First-principles data

Crystal  Symmetry  Case  Functional  Result
HfO2  -  recoiling O atom, monoclinic baddeleyite structure, axes a < b < c, β = 99°, bonded to 4 Hf, 192-atom cell at 0 K, kicked along [-0.2 -0.29 -1], 33° from pointing at a bonded neighbour, on a line that passes 0.9 Å from the O atom 2.5 Å ahead  r2SCAN molecular dynamics  peak displacement of the struck atom (39.1 eV recoil) 4.62 Å; peak displacement of the struck atom (42.8 eV recoil) 4.03 Å
BN  No. 216  lattice N atom given an initial recoil energy, 4-fold coordinated by B, 184 atoms in the cell, 0 K, knock-on direction ≈3° from [$\bar{1}$$\bar{1}$$\bar{1}$] and 3° from an outward bond vector, B atom 1.6 Å ahead and 0.1 Å off that line  r2SCAN molecular dynamics  peak displacement of the struck atom (88.7 eV recoil) 1.09 Å; peak displacement of the struck atom (97.2 eV recoil) 1.14 Å; peak displacement of the struck atom (106 eV recoil) 1.33 Å
AlF3  -  recoiling F atom, α-AlF3 structure, bonded to 2 Al, 176-atom cell at 0 K, kicked about 3° off [10-10], 49° from pointing at a bonded neighbour, on a line that passes 0.3 Å from the F atom 5.0 Å ahead  r2SCAN molecular dynamics  peak displacement of the struck atom (29.7 eV recoil) 4.50 Å
Si$_2$N$_2$O  -  lattice Si atom given an initial recoil energy, sinoite, axes c < b < a, struck atom with 3 N and 1 O bonds, 200-atom supercell at 0 K, kick about 3° off the outward extension of one bond, away from its neighbour, 68° from aiming at a bonded neighbour, 81° from the c axis, straight-line impact parameter 1.6 Å relative to the N atom 0.7 Å ahead  r2SCAN molecular dynamics  peak displacement of the struck atom (24.8 eV recoil) 3.91 Å; peak displacement of the struck atom (29.7 eV recoil) 4.43 Å; peak displacement of the struck atom (35.7 eV recoil) 4.87 Å; peak displacement of the struck atom (39.1 eV recoil) 5.16 Å; peak displacement of the struck atom (42.8 eV recoil) 6.16 Å
InGaAs$_2$  -  lattice Ga atom given an initial recoil energy, ZB with CuAu ordering, 4 As nearest neighbours, 144-atom cell, 0 K, PKA direction [-0.61 -1 0.69], 12° off the nearest-neighbour bond, straight-line miss distance 0.5 Å at the As atom 2.4 Å ahead  r2SCAN molecular dynamics  peak displacement of the struck atom (6.91 eV recoil) 0.89 Å; peak displacement of the struck atom (8.29 eV recoil) 0.95 Å; peak displacement of the struck atom (9.95 eV recoil) 1.02 Å; peak displacement of the struck atom (11.9 eV recoil) 1.20 Å; peak displacement of the struck atom (14.3 eV recoil) 1.50 Å; peak displacement of the struck atom (15.7 eV recoil) 1.66 Å